Simulation summary

* Ti₃Ge (space group I4/mmm), Al-on-Ge substitution (AlGe), 1-in-9 replacement: r2SCAN meta-GGA lattice constant a 3.877 Å, lattice constant c 8.580 Å, mean distance from the doped site to its 12 nearest neighbours 2.850 Å, change in volume per atom 0.393 %
* Zn₅MgS₃Te₃ (space group P3m1), I-on-S substitution (IS) (next to 4 Zn), 1-in-9 replacement: r2SCAN meta-GGA lattice constant a 4.167 Å, lattice constant c 20.19 Å, mean distance from the doped site to its 4 nearest neighbours 2.889 Å, change in volume per atom 3.491 %